Simulation summary

Task: estimate the DFT-PBEsol result for Zn6Y2Ge3 [P-62m].
Answer: bulk modulus B 90 GPa

Task: estimate the N12 result for a neutral Ni vacancy (site 3 of 4) in Ni9TaSb2 [P4/mmm] (pure-element reservoirs, 48-atom supercell) (remark: doubtful: it includes the strain energy of another functional's geometry).
Answer: formation energy E_f 1.04 eV

Q: What does DFT-PBEsol give for the (10-10) facet of Zn2RuZr3 [P-3m1] (film 12.0 angstroms in thickness)?
A: The vacuum work function is 3.74 eV.

Task: estimate the DFT-r2SCAN result for Mg substituting for Bi in BiZr2As [P63/mmc] (1 in every 8 substituted).
Answer: electronic density of states near the Fermi level (within about 0.4 eV) 0.432 states/eV per atom

Task: estimate the DFT-PBEsol result for AuK5Cl4 [C2/m] (remark: without LO-TO splitting).
Answer: highest optical phonon frequency at Γ 158 cm^-1

Q: What does DFT-r2SCAN give for Sr2NaKCl6 [R3]?
A: The calculated widest gap in the density of states around EF is 6.035 eV and the calculated occupied-unoccupied gap is 6.035 eV.

Task: estimate the r²SCAN+SOC result for a neutral S vacancy (site 1 of 6) in Ge3Bi2S6 [R3m] (supercell of 33 atoms).
Answer: electronic density of states near the Fermi level (within about 0.4 eV) 0.227 states/eV per atom

Task: estimate the DFT-HSE06 result for a neutral Ga vacancy (site 3 of 3) in Ga4Pt3IrSr2 [P-4m2] (supercell of 30 atoms).
Answer: electronic density of states near the Fermi level (within about 0.4 eV) 0.308 states/eV per atom

Task: estimate the HISS result for a neutral Zn vacancy (site 1 of 5) in Zn12Ag3Ti [P4/mmm] (supercell of 32 atoms).
Answer: electronic density of states near the Fermi level (within about 0.4 eV) 0.245 states/eV per atom

Q: What does DFT-PBEsol give for the (11-20) facet of Al3GaAs2Sb2 [P3m1] (film 4.2 angstroms in thickness)?
A: The E_vac − E_CBM is 3.85 eV.

Q: What does r²SCAN+rVV10 give for a film, in (110) orientation, of indium(III) phosphide (roughly 10 angstroms thick)?
A: The E_vac − E_CBM is 4.13 eV.

Q: What does DFT-HSE06 give for SiGe [Pnnm]?
A: The unit-cell parameter a is 5.543 Å, the unit-cell edge length b is 7.843 Å, the c-axis length is 3.926 Å, the volumetric mass density is 3.920 g/cm3, the avg. NN distance rNN is 2.373 Å and the shortest distance between non-H atoms is 2.345 Å.

Task: estimate the DFT (LDA) result for CaHg2 [P6/mmm].
Answer: electronic density of states near the Fermi level (within about 0.4 eV) 0.470 states/eV per atom

Task: estimate the DFT-r2SCAN result for Sr substituting for Ca (site 1 of 2) in AgRuCa2O6 [R3] (1 in every 14 substituted).
Answer: total spin magnetic moment of the cell 7 μB and maximum local spin moment 1.314 μB

Q: What does HISS give for the (100) facet of MnLi2TeO6 [C2] (film 4.7 angstroms in thickness)?
A: The magnetic moment is 0.30 μB per atom.

Task: estimate the HSE12 result for the (101) surface of TlAlPo2 [I4/mcm] (8.1 Å film).
Answer: E_vac − E_CBM 3.33 eV

Task: estimate the DFT-PBEsol result for the (11-20) facet of BiCdSb [P3m1] (film 8.5 angstroms in thickness).
Answer: E_surf 0.43 J m-2

Q: What does r²SCAN+SOC give for Lu substituting for In in CsCl-type InPd (1 in every 16 substituted) (remark: doubtful: it includes the strain energy of another functional's geometry)?
A: The substitution energy E_sub is -1.26 eV.

Task: estimate the DFT-HSE06 result for SnPb3O6 [R-3].
Answer: unit-cell parameter a 5.904 Å, c-axis length 14.19 Å, volumetric mass density 9.721 g/cm3, avg. NN distance rNN 2.176 Å and closest atom–atom distance 2.068 Å

Task: estimate the BEEF-vdW result for the (11-20) facet of Ni3Pt [R-3m] (film 5.2 angstroms in thickness).
Answer: electronic density of states near the Fermi level (within about 0.2 eV) 1.760 states/eV per atom, spin polarization ratio near the Fermi energy -82.01 % and maximum local spin moment 0.807 μB

Q: What does DFT-PBEsol give for Ge substituting for Si in Ti3SiO [Cmcm] (1 in every 6 substituted)?
A: The substitution energy E_sub is 0.28 eV.

Task: estimate the SevenNet-0 (machine-learned potential) result for a neutral P vacancy in Ag3PSe4 [P-43n] (pure-element reservoirs, 32-atom supercell) (remark: doubtful: the cell's symmetry or starting geometry may have kept it from a lower structure).
Answer: formation energy E_f 1.96 eV

Q: What does r²SCAN+D3(BJ)-ATM give for a neutral N interstitial in Y3Al4Ge2 [P31m] (27-atom cell, from the pure elements)?
A: The formation energy E_f is -2.31 eV.

Task: estimate the DFT-HSE06 result for the (110) facet of Nb2Ti2CN3 [P4mm] (film 8.7 angstroms in thickness).
Answer: vacuum work function 2.97 eV

Task: estimate the mBEEF result for Bi5GaBa2 [I4mm].
Answer: electronic density of states near the Fermi level (within about 0.4 eV) 0.496 states/eV per atom

Task: estimate the vdW-DF-cx result for a neutral Te vacancy (site 1 of 3) in MgCd3SeTe3 [Pmm2] (32-atom cell, from the pure elements) (remark: doubtful: it includes the strain energy of another functional's geometry).
Answer: formation energy E_f 2.46 eV

Task: estimate the optB88-vdW result for the (010) facet of Ba2Se3 [P-1] (film 14.7 angstroms in thickness).
Answer: calculated VBM–CBM gap 1.48 eV

Task: estimate the DFT-PBEsol result for BiNdSbO4I [I4/mmm].
Answer: formation energy from the elements -2.01 eV per atom

Task: estimate the DFT-r2SCAN result for a neutral Te vacancy in a sheet of SiBiTe3 (pure-element reservoirs, 30-atom supercell).
Answer: formation energy E_f 1.74 eV

Q: What does DFT (LDA) give for an isolated sheet of PtTaSe5 [Cmcm] (2 layers thick)?
A: The vacuum work function is 5.59 eV.

Q: What does DFT-r2SCAN give for Sb substituting for Si (site 4 of 4) in Ni3RuTi4Si4 [Pm] (1 in every 8 substituted)?
A: The electronic density of states near the Fermi level (within about 0.4 eV) is 0.621 states/eV per atom.

Task: estimate the DFT-r2SCAN result for the (110) facet of Co2La6N [C2/m] (film 11.2 angstroms in thickness).
Answer: E_surf 0.64 J m-2